Calculated properties

crystal & space group & system & method & remark & result \\
\hline
α-cristobalite SiO2(101) with 4.9 single silanols per nm² & - & Hf atom (bonded to 4 Br, and to 2 O of the surface) of intact adsorbed HfBr4, coverage 0.61 per nm² & r2SCAN ΔSCF on r2SCAN+rVV10 geometries & not checked against measurements; less sure for a transition metal in a compound & XPS chemical shift of Hf 4f7/2 vs. Hf bonded to 4 Br in HfBr$_4$(g) -0.76 eV; Hf 4f7/2 BE shift, initial-state part (reference: Hf bonded to 4 Br in gas-phase HfBr$_4$) -0.13 eV; screening contribution to the Hf 4f7/2 binding energy shift with respect to Hf bound to 4 Br atoms in gaseous HfBr$_4$ -0.63 eV \\
low-density a-InGaZnO$_4$ model with ρ = 5.53 g·cm⁻³ & - & O atom (of a hydroxyl; neighbours Zn at 1.98 Å (which has 4 O), In at 2.15 Å (5 O), In at 2.49 Å (6 O); H at 1.020 Å; 1.02 Å from the defect) at interstitial H (charge +1; as a hydroxyl; nearest metals Zn at 2.3 Å, Ga at 2.5 Å, In at 2.6 Å, Zn at 2.8 Å and In at 2.9 Å) & HSE06 ΔSCF on r2SCAN geometries & a learned potential made the glass; without the cell's charged background, about 0.2 eV higher per unit of positive charge & O 1s core-level binding energy shift relative to the O average in the defect-free film 1.30 eV \\
interstitial oxygen in amorphous indium gallium zinc oxide (In:Ga:Zn = 1:2:1) & - & charge 0, as a peroxide ion, with O bonded to Zn at 2.03 Å, In at 2.17 Å, and O bonded to In at 2.18 Å, In at 2.25 Å, In at 2.52 Å & DFT (r2SCAN) & a learned potential made the glass & oxygen–oxygen bond length 1.528 angstrom; harmonic frequency of the defect's highest localized mode with the host clamped 814 cm-1; mean atoms-in-molecules (AIM) charge of that oxygen -0.72 e \\
gas-phase dissociative electron attachment e⁻ + GeMe(OMe)3 → GeMe(OMe)2 + OCH3⁻ & - & - & ωB97M-V//ωB97X-D3(BJ) & not checked against measurements & thermochemical threshold at 0 K 2.45 eV \\
(110) surface of silicon with every outermost atom terminated by a single hydrogen atom & - & etch step (*Si)(*SiH)2SiH + CF3(g) → (*Si)(*SiH)2Si• + CHF3(g) (CF3• taking H), 1.25 nm² cell & r2SCAN+rVV10 & - & C-H distance at the transition state (a bond that the reaction forms) 1.88 Å; silicon–hydrogen separation in the transition state for the bond that breaks 1.55 angstrom \\
single Ru adatom at an Zn-decorated B step of Ru(0001) (triangular microfacet, Zn in every third edge site) & - & - & transition-state theory on RPBE with PBEsol's prefactor & the same calculation in r2SCAN+rVV10 missed its lab check on barriers; functionals disagree on its spin; the added element's arrangement is assumed; the prefactor is assumed, and may be tenfold off & interlayer mass-transport rate per path, exchange mechanism, downward, at 25 °C 2.4e+09 s⁻¹; interlayer mass-transport rate per path, exchange mechanism, downward, at 100 °C 1e+10 s⁻¹; interlayer mass-transport rate per path, exchange mechanism, downward, at 250 °C 5.3e+10 s⁻¹; interlayer mass-transport rate per path, exchange mechanism, downward, at 400 °C 1.3e+11 s⁻¹ \\
P42/nmc-phase ZrO$_2$ whose cation sites are 6.25% Sc and whose O sites are 1.56% vacant, the vacancies compensating the dopant & - & clamped to the polar phase's (001) plane at 0% biaxial strain, in its own lowest orientation, one quasi-random Zr30Sc2O63 cell & r2SCAN+rVV10 & - & Bader charge of Sc (average) 2.12 e; Bader charge of Zr (average) 2.69 e; Bader charge of O (average) -1.35 e \\
wurtzite AlN & P63mc & interstitial O, charge +1, 1 unpaired electron, no free-carrier scattering, averaged over directions & r2SCAN + T-matrix and Boltzmann transport & this method missed its lab check on dopants that give free carriers; the defect's scattering is probably a little low; leaves out scattering by the defect's spin or reorientation & k$_L$ (300 K, defect conc. 1e17 cm⁻³) 344 W m-1 K-1; κ$_L$ at 300 K with 1 × 10¹⁸ defects/cm³ 339 W m-1 K-1; lattice thermal conductivity (LTC) with 1 × 10^19 defects/cm^3 at T = 300 K 301 W m-1 K-1; κ$_{latt}$(300 K) at a defect concentration of 1×10²⁰ cm⁻³ 185 W m-1 K-1; 300 K lattice thermal conductivity at a defect density of 1E21 cm-3 76.6 W m-1 K-1 \\